DFT results

## Mg3Ag7Ga2 (I4/mmm), neutral Mg vacancy (12-fold site), 24-atom cell
r²SCAN results
average outward movement of the atoms coordinating the defect site: -0.052 Å
maximum change in position of a host atom: 0.089 Å

## Pt-Cu-In compound Pt₂CuIn (I4/mmm, no. 139), (100) surface, 4.0 Å film
HSE06 results
remark: doubtful: it includes the strain energy of another functional's geometry
γ_surf: 1.60 J/m²